First-principles data

We ran r²SCAN on the perfect dislocation with an angle of 60° between Burgers vector and line direction in cubic GaSb in F-43m, no. 216 (Burgers vector 1/2⟨110⟩, line along ⟨110⟩, glide plane (111), core structure: glide set, with a 5/7 ring and a single period, dipole array with cores 21 Å apart) (remark: not checked against measurements) and found that its average dislocation core energy of the Ga-core and Sb-core dislocations, core cutoff radius b is 0.204 eV/Å, its total dislocation energy per unit length, core plus elastic, averaged over the Ga and Sb cores is 0.763 eV/Å, its pre-logarithmic factor of the dislocation elastic energy is 0.396 eV/Å and its mean dislocation formation volume per unit length for the Ga and Sb cores is 1.6 Å³/Å. When the 1/2⟨110⟩{001} edge dislocation in cubic C in Fd-3m, no. 227 (Burgers vector 1/2⟨110⟩, line along ⟨110⟩, glide plane (001), core structure: 5/7 ring, dipole array with cores 12 Å apart) is calculated with r²SCAN (remark: not checked against measurements; depends a little on where the elastic correction puts the line; the crystal between the cell's cores is strongly sheared), the dislocation core energy with the core cutoff radius set to b is 0.483 eV/Å. We ran r²SCAN on the mixed-type threading dislocation with Burgers vector a+c in hexagonal ZnO in P63mc, no. 186 (Burgers vector 1/3⟨11-23⟩, line along [0001], glide plane (1-100), lowest core structure found, dipole array with cores 17 Å apart) (remark: not checked against measurements; the lowest core is split in two, so its energy depends on the cell) and found that its mean E_c of two unlike dislocation cores (core radius = 1b) is 1.009 eV/Å and its E/L (core + elastic), average over two unlike cores is 1.624 eV/Å.